First-principles data

According to MGGAC, monoclinic Sn3TiSSe7 [Pm] (under biaxial strain of -1.6% in the (001) plane) (remark: doubtful: so small a gap may close between the k-points) has a median energy of the optical transitions of 4.393 eV.

At the r²SCAN+rVV10 level, cubic perovskite CdCsF3 [Pm-3m] shows a median energy of the optical transitions of 13.68 eV.

According to hybrid DFT (HSE06), monoclinic AlLaSe2 [Cm] (pressure: 6 GPa) has a median energy of the optical transitions of 3.752 eV.

At the DFT (PBEsol) level, chalcopyrite CdSiAs2 [I-42d] shows a median energy of the optical transitions of 3.241 eV.

At the DFT (r2SCAN) level, monoclinic InHg2AgS4 [Cm] shows a median energy of the optical transitions of 4.008 eV.

According to DFT (r2SCAN), monoclinic Ge2SSeTe2 [P2] has a median energy of the optical transitions of 4.075 eV.

At the G0W0+BSE level, orthorhombic VTlF8 [Amm2] shows a median energy of the optical transitions of 10.24 eV.

At the HSE06+BSE level, cubic RhAgCs2Cl6 [Fm-3m] shows a median energy of the optical transitions of 6.214 eV.

At the DFT (r2SCAN) level, orthorhombic Al4Ga4P5As3 [Pmm2] (pressure: 2 GPa) shows a median energy of the optical transitions of 4.933 eV.

At the DFT (r2SCAN) level, rhombohedral SnAu6Rb2Si [R3m] shows a median energy of the optical transitions of 1.460 eV.

At the DFT (PBEsol) level, trigonal HfBaSb2O8 [P-3m1] shows a median energy of the optical transitions of 7.593 eV.

According to DFT (r2SCAN), hexagonal CuLaSe2 [P63/mmc] has a median energy of the optical transitions of 5.394 eV.

According to DFT (PBEsol), monoclinic CaSF6 [C2/m] has a median energy of the optical transitions of 8.478 eV.

According to DFT (PBEsol), tetragonal Sr2Ca2AsBiO [I4mm] has a median energy of the optical transitions of 3.432 eV.

At the TASK level, cubic HgSr2Ge [Fm-3m] shows a median energy of the optical transitions of 1.063 eV.

According to DFT (r2SCAN), rhombohedral ZrPbO3 [R3c] has a median energy of the optical transitions of 6.819 eV.